CuS4O13 (P21/c) by r²SCAN+U+rVV10 → energy of exfoliation 11.2 meV Å⁻²
Te2SO7 (Pmn21) by r²SCAN+D4 → energy of exfoliation 43.7 meV Å⁻², E_exf (no vdW term) 29.5 meV Å⁻²
GaCr14Te28 (P-3) by r²SCAN+rVV10 → energy of exfoliation 30.3 meV Å⁻², E_exf (no vdW term) 12.2 meV Å⁻²
PbSnS2 (Pm) by vdW-DF3-opt2 → energy of exfoliation 32.4 meV Å⁻²
SiPCl (R3m) by r²SCAN+rVV10 → energy of exfoliation 13.0 meV Å⁻²
2H-NbS2 (P63/mmc) by r²SCAN+rVV10 → energy of exfoliation 22.7 meV Å⁻², E_exf (no vdW term) 4.7 meV Å⁻²
PdGaF7 (P-1) by r²SCAN+rVV10 → energy of exfoliation 20.3 meV Å⁻²
4Hb-tantalum(IV) selenide (P63/mmc) by r²SCAN+D4 → energy of exfoliation 19.1 meV Å⁻², E_exf (no vdW term) 6.3 meV Å⁻²
Ni(HNO3)(NO3)2 (Pc) by r²SCAN+U+rVV10 → energy of exfoliation 9.8 meV Å⁻², E_exf (no vdW term) 0.90 meV Å⁻²
Ta4TeS7 (P3m1) by r²SCAN+rVV10 → energy of exfoliation 21.7 meV Å⁻²
Fe2Si4O11 (P-1) by r²SCAN+U+rVV10 → energy of exfoliation 14.0 meV Å⁻²
CuHf4Ge4Se12 (R3m) by r²SCAN+D4 → energy of exfoliation 22.2 meV Å⁻², E_exf (no vdW term) 10.6 meV Å⁻²